Simulation summary

When a vacancy of Ge next to interstitial H in rutile GeO2 in P42/mnm (charge -3, Cs symmetry, atom: the defect's H, with 1 O as neighbours) is calculated with DFT-r2SCAN, the H...O separation to the closest acceptor toward which the O-H bond is directed is 2.07 Å, the donor–acceptor distance d(O···O) for the closest acceptor faced by O–H is 2.92 Å and the O–H···O bond angle for the closest acceptor that O–H points towards is 142 degrees.
We ran rev-vdW-DF2 on SiH3SiH2 adsorbed on Rh(111) precovered with 9.9 F per nm² (1.01 nm² cell) and found that its Bader charge on the adsorbate (net) is 1.11 e, its ΔWF on adsorption is -1.27 eV and its highest adsorbate normal-mode frequency (harmonic approximation) is 2224 cm-1.